## TiSiO4 (space group I-4m2)
DFT-PBEsol results
remark: doubtful
hole mass (harmonic mean over directions): 4.008 m_e